a free-standing (100) film of 6 cation layers cut from cubic (Fm-3m) HfO2, with 2 H2O taken up on each face per 25 Å² cell / r2SCAN+rVV10 (remark: not checked against measurements) / parent-crystal ΔE vs. bulk monoclinic (P21/c): 203.1 meV per cation